Simulation summary

Calculations on WIrO₄ (Cmmm, #65) with PET-OMAD-S (machine-learned potential) yield a modulus of rigidity (Hill average) of 74.30 GPa, an E_VRH of 204.2 GPa, an isotropic Poisson ratio (VRH) of 0.374, a longitudinal wave velocity of the polycrystalline aggregate of 5.769 km/s, a polycrystalline transverse sound velocity of 2.586 km/s and a Debye temperature from elastic constants of 391.0 K.